Calculated properties

Calculations on La12Mn5C15 [P-62m] with DFT (r2SCAN) yield a La 5d contribution to N(EF) in states per eV per La atom of 0.28, a La 4f contribution to N(EF) in states per eV per La atom of 0.034, a Mn 3d contribution to N(EF) in states per eV per Mn atom of 0.27 and a C 2p contribution to N(EF) in states per eV per C atom of 0.065.
With r2SCAN+U, we obtain for SrMnTiP₃O₁₂ [Cc] a logarithmic derivative of the magnetic moment with respect to volume of 0.09 and a B of 103 GPa.
Calculations on Al₂CuCr [P4/mmm] with DFT (r2SCAN) yield a modulus of rigidity of 60.1 GPa, an elastic modulus of 152 GPa, a lateral contraction ratio ν of 0.26, a mass per unit volume of 5.19 g/cc, a B of 106 GPa and a universal elastic anisotropy index of 3.2.
Calculations on ordered SrSnAs₀.₅P₀.₅ [P4mm] with r2SCAN+rVV10 yield a computed Eg of 0.0 eV.
Calculations on CuLi₂KI₄ [I4̄2m] with hybrid DFT (HSE06) yield a computed Eg of 4.1 eV.
Calculations on Ce₂LiCl₆ [P2₁/c] with r2SCAN+U yield a net magnetic moment μ of 0.3 μB per atom.
Calculations on FeTi₄P₆O₂₄ [P1̄] with r2SCAN+U yield a magnetisation μ0M of 0.11 T.
With DFT (r2SCAN), we obtain for PtNiBaGe₂ [I4̄m2] a ħω_p of 4.47 eV, a root-mean-square Fermi velocity of 5.36 ×10⁵ m/s, a product of resistivity and mean free path of 13.9 ×10⁻¹⁶ Ω m², a minimum unscreened plasma frequency of 3.30 eV, a maximum plasma energy ħω_p of 4.96 eV and a ρλ along the most favorable axis of 10.8 ×10⁻¹⁶ Ω m².